First-principles data

WCrO₆ [P4/mmm, tetragonal], (001) plane strained biaxially by -3% by DFT (r2SCAN) -> average in-plane stress (tensile positive) -22.17 GPa
Ge₂SbGaTe₅ [P3m1, trigonal], (0001) plane strained biaxially by -3% by rev-vdW-DF2 -> average in-plane stress (tensile positive) -2.376 GPa
zinc-blende SiGe [F-43m], -2.25% biaxial strain in the (001) plane, other dimensions held by DFT (PBEsol) -> average in-plane stress (tensile positive) -4.783 GPa
RuCo₃GeSi₃ [R3, rhombohedral], (0001) plane strained biaxially by -0.75% by DFT (PBEsol) (remark: doubtful) -> average in-plane stress (tensile positive) -2.691 GPa
Ni₃Cu₃Sn₂ [Pmm2, orthorhombic], (001) plane strained biaxially by -0.5% by DFT (PBE) (remark: doubtful) -> average in-plane stress (tensile positive) -0.913 GPa
TaCo₂ [Fd3̄m, cubic], (111) plane strained biaxially by +0.5% by DFT (PBEsol) (remark: doubtful) -> average in-plane stress (tensile positive) 2.614 GPa
In₃GaO₆ [R3, rhombohedral], (0001)-plane biaxial strain: +2%, cell clamped out of plane by DFT (PBEsol) -> average in-plane stress (tensile positive) 8.294 GPa
Ag₁₁CuSn₄ [Pmm2, orthorhombic], (001) plane strained biaxially by -1.2% by DFT (PBE) -> average in-plane stress (tensile positive) -1.448 GPa
CdZn₃O₄ [Cm, monoclinic], (001)-plane biaxial strain: +3.6%, cell clamped out of plane by DFT (PBEsol) -> average in-plane stress (tensile positive) 8.794 GPa
Ge₂Si₃ [Cm, monoclinic], (010) plane strained biaxially by -3% by DFT (PBEsol) -> average in-plane stress (tensile positive) -5.742 GPa
Ga₃AsSb₂ [I4̄m2, tetragonal], (001) plane strained biaxially by -1.5% by DFT (LDA) -> average in-plane stress (tensile positive) -1.579 GPa
Ta₃NbN₄O₄ [Cm, monoclinic], (001)-plane biaxial strain: +3%, cell clamped out of plane by DFT (r2SCAN) -> average in-plane stress (tensile positive) 14.22 GPa
Au₂In₆Sn [P3̄m1, trigonal], (0001) plane strained biaxially by -2.4% by DFT (PBEsol) -> average in-plane stress (tensile positive) -2.507 GPa
cubic GeTe, (001) plane strained biaxially by -1.5% by DFT (PBE) -> average in-plane stress (tensile positive) -2.354 GPa
Y₃Sc₂AlN₆ [P3m1, trigonal], (0001) plane strained biaxially by -3% by DFT (PBE) -> average in-plane stress (tensile positive) -13.46 GPa
Ba₂SrCaTi₄O₁₂ [I4/mmm, tetragonal], (110) plane strained biaxially by -3% by DFT (PBEsol) -> average in-plane stress (tensile positive) -12.62 GPa
4H-BaRuO₃, (0001) plane strained biaxially by +3% by DFT (PBEsol) -> average in-plane stress (tensile positive) 6.675 GPa
Li₂CuTeS₃I [Cm, monoclinic], (010)-plane biaxial strain: +2%, cell clamped out of plane by DFT (PBE) (remark: doubtful) -> average in-plane stress (tensile positive) 1.048 GPa
C14 HfAl₂, (0001)-plane biaxial strain: +3%, cell clamped out of plane by DFT (r2SCAN) -> average in-plane stress (tensile positive) 8.438 GPa
YSc2In2N5 [Cm], -3% biaxial strain in the (001) plane, other dimensions held by DFT (PBE) -> average in-plane stress (tensile positive) -14.86 GPa
Cd₂Zn₆S₇Se [P3m1, trigonal], (0001)-plane biaxial strain: +1.6%, cell clamped out of plane by DFT (PBEsol) (remark: doubtful) -> average in-plane stress (tensile positive) 2.478 GPa
IrAl₅Cu [P6̄m2, hexagonal], (0001) plane strained biaxially by +4.5% by DFT (PBE) -> average in-plane stress (tensile positive) 4.886 GPa
In2GaAlO6 [Cm], -3.6% biaxial strain in the (100) plane, other dimensions held by DFT (PBEsol) -> average in-plane stress (tensile positive) -13.95 GPa
K₂TaVO₆ [Amm2, orthorhombic], (001)-plane biaxial strain: -2.25%, cell clamped out of plane by DFT (PBEsol) -> average in-plane stress (tensile positive) -9.229 GPa